Calculated properties

formula & case & theory & remark & ΔE relative to wurtzite [meV per formula unit] \\
\hline
planar-constrained hexagonal h-ZnO doped with La on 8.33% of cation sites and charge-balanced by 4.17% cation vacancies & stress-free, one quasi-random Zn42La4O48 cell & r2SCAN+rVV10 & not checked against measurements & 116.8 \\
rock salt ZnO with Na on 4.17% of the cation sites and B on 4.17% of the cation sites & stress-free, one quasi-random Zn44Na2B2O48 cell & r2SCAN & the same calculation in r2SCAN+rVV10 missed its lab check & 193.2 \\
zinc blende Al0.67Sc0.33N with Si on 8.33% of the cation sites and C on 8.33% of the anion sites & stress-free, one quasi-random Al28Sc16Si4C4N44 cell & r2SCAN & not checked against measurements & 102.6 \\
zinc blende GaN with Mg on 25% of the cation sites and Mo on 8.33% of the cation sites & stress-free, one quasi-random Ga32Mg12Mo4N48 cell & r2SCAN & not checked against measurements & -15.5 \\
layered hexagonal (held flat) ZnO with Mn on 16.7% of the cation sites & stress-free, one quasi-random Zn40Mn8O48 cell & r2SCAN+rVV10 & not checked against measurements; a structure has almost no gap, so the k-mesh may be too coarse; sensitive to the k-mesh or electronic state & 88.8 \\
rock salt GaN with Mg on 6.25% of the cation sites and Mo on 2.08% of the cation sites & stress-free, one quasi-random Ga44Mg3MoN48 cell & r2SCAN+rVV10 & this method missed its lab check & 760.1 \\
rock salt Al0.67Sc0.33N with Zn on 2.08% of the cation sites and Ti on 2.08% of the cation sites & stress-free, one quasi-random Al30Sc16TiZnN48 cell & r2SCAN+rVV10 & this method missed its lab check & 99.9 \\
layered hexagonal (held flat) GaN with Li on 8.33% of the cation sites and Ta on 8.33% of the cation sites & stress-free, one quasi-random Ga40Li4Ta4N48 cell & PBEsol & not checked against measurements & 247.8 \\